We ran DFT (PBEsol) on the Rb2Cu2ZrS4(010) surface (C2/m, No. 12) (slab thickness = 7.6 Å) and found that its E_vac − E_CBM is 2.68 eV.
We ran hybrid DFT (HSE06) on a neutral Zn-on-Al antisite in Zn3Al (P4/mmm) (32-atom cell, Al-rich) (remark: doubtful: it includes the strain energy of another functional's geometry) and found that its E_form is -0.16 eV.
When SrMgPd2Ga (I-4m2, No. 119) is calculated with r2SCAN+SOC, the electronic density of states near the Fermi level (within about 0.2 eV) is 0.443 states/eV per atom.
When the YTaN2O(110) surface (Pmc21, No. 26) (slab thickness = 12.5 Å) is calculated with optB86b-vdW (remark: doubtful: it includes the strain energy of another functional's geometry), the γ_surf is 1.67 J m-2.